| crystal | symmetry | system | functional | remark | result |
|---|---|---|---|---|---|
| AlRu | #221 | freestanding (110) thin film (t = 0.63 nm), 3 atomic planes, ordered array of 7.9 H adatoms per nm² on the upper surface, at 300 K, current flow in the [001] direction | RPBE on rescaled r2SCAN geometries | not checked against measurements; functionals differ widely on its moments | G_ball/W (ΔEF = -0.2 eV) 9.01 G₀/nm; G_ball/W (ΔEF = -0.1 eV) 7.42 G₀/nm; G_ball/W (ΔEF = +0.1 eV) 8.83 G₀/nm; G_ball/W (ΔEF = +0.2 eV) 8.33 G₀/nm |
| Cu | Fm-3m | free-standing 0.62 nm thick (111) film, 3 atomic layers, with 9 N atoms/nm² adsorbed in an ordered layer on the top face, 300 K, current along [1-21] | PBEsol on rescaled r2SCAN geometries | not checked against measurements | G_ball/W (ΔEF = -0.2 eV) 6.49 G₀/nm; G_ball/W (ΔEF = -0.1 eV) 6.66 G₀/nm; G_ball/W (ΔEF = +0.1 eV) 5.54 G₀/nm; G_ball/W (ΔEF = +0.2 eV) 4.18 G₀/nm |
| TiSi₂ | #70 | freestanding (010) thin film (t = 0.62 nm), at 300 K with current in the [101̄] direction, ordered chlorine adatoms on the upper surface at 4.9 per nm², 9 atomic planes, both surfaces ending in silicon and cut 0.72 Å above the nearest underlying titanium plane, axes a, b, c in order of increasing length | RPBE on rescaled r2SCAN geometries | not checked against measurements | ballistic conductance per unit width 2.53 G₀/nm; ballistic conductance normalised to cross-sectional area 0.315 ×10¹⁵ S/m²; (G_bal/A)/(G_bal/A)_bulk 0.547; conductivity relative to bulk at the same constant relaxation time 0.271; G_bal/G_bal,clean along the same crystal direction 0.696 |
| Rh | #225 | freestanding (111) thin film (t = 1.1 nm), 5 atomic planes, ordered array of 8 Cl adatoms per nm² on the upper surface, at 300 K, current flow in the [101̄] direction | r²SCAN | not checked against measurements; the adsorbed atoms are so close that they probably repel and overlap | G_ball/W (ΔEF = -0.2 eV) 23.0 G₀/nm; G_ball/W (ΔEF = -0.1 eV) 22.2 G₀/nm; G_ball/W (ΔEF = +0.1 eV) 20.6 G₀/nm; G_ball/W (ΔEF = +0.2 eV) 20.6 G₀/nm |
| NiSi₂ | #225 | freestanding (111) thin film (t = 0.62 nm), 6-atomic-layer slab, both surfaces Si-terminated, unrelaxed spacing of 0.78 Å to the subsurface Ni layer, ordered Cl adlayer (8 atoms/nm²) on the top surface, T = 300 K, transport along [12̄1] | PBEsol on rescaled r2SCAN geometries | not checked against measurements | ballistic conductance per unit width 5.56 G₀/nm; ballistic conductance normalised to cross-sectional area 0.693 ×10¹⁵ S/m²; (G_bal/A)/(G_bal/A)_bulk 1.14; conductivity relative to bulk at the same constant relaxation time 1.08 |
| NiAl | Pm-3m | free-standing 1.86 nm thick (100) film, 13 atomic layers, both faces Al-terminated, 300 K, current along [011] | RPBE on rescaled r2SCAN geometries | not checked against measurements | G_ball/W (ΔEF = -0.2 eV) 24.5 G₀/nm; G_ball/W (ΔEF = -0.1 eV) 23.5 G₀/nm; G_ball/W (ΔEF = +0.1 eV) 24.8 G₀/nm; G_ball/W (ΔEF = +0.2 eV) 24.5 G₀/nm |
| Ir | Fm-3m | free-standing 0.39 nm thick (100) film, 2 atomic layers, 300 K, current along [001] | PBEsol + non-self-consistent spin-orbit coupling on rescaled r2SCAN geometries | not checked against measurements; the relaxation wasn't fully converged; functionals differ widely on its moments | G_ball/W (ΔEF = -0.2 eV) 10.1 G₀/nm; G_ball/W (ΔEF = -0.1 eV) 10.6 G₀/nm; G_ball/W (ΔEF = +0.1 eV) 9.79 G₀/nm; G_ball/W (ΔEF = +0.2 eV) 8.85 G₀/nm |
| Al3Sc | Pm-3m | free-standing 3.07 nm thick (111) film, 13 atomic layers, 300 K, current along [10-1] | r²SCAN | not checked against measurements | ballistic conductance per unit width 14.9 G₀/nm; ballistic conductance normalised to cross-sectional area 0.377 ×10¹⁵ S/m²; (G_bal/A)/(G_bal/A)_bulk 0.659; conductivity relative to bulk at the same constant relaxation time 0.459 |
| Ag | Fm-3m | free-standing 1.16 nm thick (110) film, 8 atomic layers, 300 K, current along [001] | RPBE on rescaled r2SCAN geometries | not checked against measurements | G_ball/W (ΔEF = -0.2 eV) 10.9 G₀/nm; G_ball/W (ΔEF = -0.1 eV) 11.2 G₀/nm; G_ball/W (ΔEF = +0.1 eV) 11.0 G₀/nm; G_ball/W (ΔEF = +0.2 eV) 11.1 G₀/nm |
| TaAs | #109 | freestanding (112) thin film (t = 0.67 nm), Ta-terminated upper face, dissimilar lower face, 6 atomic layers, I ∥ [11̄0] at 300 K | PBEsol + non-self-consistent spin-orbit coupling on rescaled r2SCAN geometries | not checked against measurements; functionals differ widely on its moments; very sensitive to the Fermi level | G_ball/W (ΔEF = -0.2 eV) 3.19 G₀/nm; G_ball/W (ΔEF = -0.1 eV) 2.84 G₀/nm; G_ball/W (ΔEF = +0.1 eV) 2.69 G₀/nm; G_ball/W (ΔEF = +0.2 eV) 2.93 G₀/nm |
| RuSi | #221 | freestanding (110) thin film (t = 1.24 nm), [001] transport, 6 ML slab, 300 K | PBEsol + non-self-consistent spin-orbit coupling on rescaled r2SCAN geometries | not checked against measurements | ballistic conductance per unit width 11.4 G₀/nm; ballistic conductance normalised to cross-sectional area 0.717 ×10¹⁵ S/m²; (G_bal/A)/(G_bal/A)_bulk 1.63; conductivity relative to bulk at the same constant relaxation time 1.19 |
| WC | #187 | freestanding (112̄0) thin film (t = 1.17 nm), [0001] transport, 8 ML slab, 300 K | PBEsol on rescaled r2SCAN geometries | not checked against measurements; functionals differ widely on its moments | G_ball/W (ΔEF = -0.2 eV) 5.59 G₀/nm; G_ball/W (ΔEF = -0.1 eV) 5.82 G₀/nm; G_ball/W (ΔEF = +0.1 eV) 9.78 G₀/nm; G_ball/W (ΔEF = +0.2 eV) 9.81 G₀/nm |